First-principles data

HfNb3C4 (R-3m, No. 166), neutral carbon-site vacancy (next to 6 Nb), 32-atom cell, chemical potentials of the pure elements by MACE-MPA-0 (machine-learned potential) -> E_f 0.24 eV
ordered Ge0.75Si0.25 (R-3m, No. 166), neutral silicon-on-germanium antisite (site 1 of 3), silicon-rich, 72 atoms/cell by SevenNet-0 (machine-learned potential) -> E_f 0.00 eV
RuNiGe4 (R-3m, No. 166), neutral ruthenium-site vacancy, 24-atom cell, chemical potentials of the pure elements by DFT (PBEsol) -> E_f 0.92 eV
Li5Bi (R32, No. 155), neutral lithium-site vacancy (next to 3 Bi and 9 Li), bismuth-rich, 24 atoms/cell by DFT (PBEsol) (remark: doubtful: it includes the strain energy of another functional's geometry) -> E_f 0.20 eV
WPt2 (Immm, No. 71), neutral platinum-on-tungsten antisite, platinum-rich, 27 atoms/cell by PET-OMat-S (machine-learned potential) -> E_f -0.29 eV
Mg2GeSiO6 (R3), neutral Ge vacancy, 40-atom cell, from the pure elements by DFT (PBE) -> E_f 9.90 eV
BiSb3Se3Te3 (Cm), neutral Sb vacancy (site 1 of 3), 30-atom cell, from the pure elements by r²SCAN+D4 (remark: doubtful: it includes the strain energy of another functional's geometry) -> E_f 1.90 eV
Ga6P2As3Sb (P3m1, No. 156), neutral arsenic-on-phosphorus antisite (site 1 of 2), 36-atom cell, chemical potentials of the pure elements by MACE-MPA-0 (machine-learned potential) -> E_f 0.03 eV
CsBe2BO3F2 (R32, No. 155), neutral beryllium-site vacancy, 36-atom cell, chemical potentials of the pure elements by DFT (PBE) -> E_f 10.00 eV
TaWN2 (Pmm2, No. 25), neutral tantalum-site vacancy, 32-atom cell, chemical potentials of the pure elements by r2SCAN meta-GGA -> E_f -0.37 eV
TiNbO4 (Cmmm, No. 65), neutral titanium-site vacancy, 24-atom cell, chemical potentials of the pure elements by SevenNet-0 (machine-learned potential) -> E_f 4.77 eV
HfTiGe2Te8 (Cm), neutral Te vacancy (site 1 of 8), 36-atom cell, from the pure elements by SevenNet-0 (machine-learned potential) (remark: doubtful: it includes the strain energy of another functional's geometry) -> E_f 1.24 eV